Simulation summary

crystal  system  functional  remark  EB(O 1s) (adsorbate-free surface E_vac = 0, calibrated to one experimental line) [eV]  EB(O 1s) − EB(substrate O 1s) [eV]
surface-hydroxylated m-HfO2(001) (7.6 OH_br/nm²)  surface O atom (bonded to 2 Hf, and to Hf of the adsorbate; accepting an H bond from O; 0.2 Å below the adsorbate-free surface's top heavy atom) beside intact adsorbed Hf(NMe2)4, areal coverage of 0.95 per square nanometer  PBEsol ΔSCF on r²SCAN+rVV10 geometries  its lab check passed, but had no case like this; at best metastable, as a reacted form is lower  535.39  -0.01